[LAK on r2SCAN geometries] amorphous InGaZnO4 generated with a cooling rate of 270 K/ps, O atom (bonded to 1 In, 2 Ga and 1 Zn; 2.87 Å from the defect) at an O vacancy holding two H (charge +2; as one H on metal and a hydroxyl; the missing O was bonded to 1 In, 1 Ga and 2 Zn; nearest metals Ga at 1.8 Å, In at 2.1 Å, Zn at 2.4 Å, Zn at 2.5 Å and In at 3.5 Å) (remark: such values missed their lab check; a learned potential made the glass): ¹⁷O C_Q = -1.70 MHz